First-principles data

SiGe₅N₈ in Pm, neutral Ge vacancy (V_Ge) (site 3 of 5), supercell size: 28 atoms by HSEsol -> calculated E_gap (HOMO-LUMO) 1.337 eV, cell spin magnetic moment 4 μB, largest on-site spin moment 0.625 μB
CrNi₂ (0 0 1) in I4/mmm, film thickness 5.3 Å by LDA -> surface energy γ 3.05 J m-2
Ba₄MnCuSi₆ in Fmm2 by SevenNet-0 (machine-learned potential) (remark: not the ground state) -> ΔEf -0.39 eV atom⁻¹
SrAg₂Te₂ (101̄1) in P3̄m1, film thickness 10.6 Å by HSE06 -> ionization energy 4.79 eV
Sr3PtIn3Sn2 in P31m, neutral Sn-on-In antisite, 27-atom cell, from the pure elements by PET-OMat-S (machine-learned potential) -> E_form -0.10 eV
EuCuOSe (1 0 0) in P4/nmm, film thickness 3.9 Å by r2SCAN -> magnetic moment per atom 1.58 Bohr magnetons per atom
Ni₄Cu (1 1 0) in I4/m, film thickness 11.7 Å by BEEF-vdW -> electron work function 4.73 eV
Pb₄CdS₅ in I4 by HSE06 -> calculated bandgap 1.50 eV
CsNiC2N2Cl in I4/mmm, Cu substituting for Ni (next to 4 C), 1 in 4 by r2SCAN (remark: doubtful) -> cell spin magnetic moment 2.999 μB
baryte (BaSO₄), (0 0 1) surface, film thickness 7.1 Å by LDA (remark: doubtful: it includes the strain energy of another functional's geometry) -> surface energy γ 0.56 J m-2
ZnCdO₄ in P2₁/c by PBEsol (remark: doubtful) -> me* 1.32 m₀
InAl₂BAs₄ in R3m, neutral antisite As on the Al sublattice (As_Al) (site 2 of 2), pure-element reservoirs, 32-atom supercell by LDA (remark: doubtful: it includes the strain energy of another functional's geometry) -> E_form 2.18 eV